Simulation summary

When Ti7Al (Fm-3m) is calculated with WC, the N(E) within ~0.4 eV of EF is 1.523 states/eV per atom.